Computed values

formula & symmetry & system & theory & electron affinity (EA) [eV] \\
\hline
CuInTe2 & Pmn21 & (100) surface, 6.6 Å film & PBEsol & 4.42 \\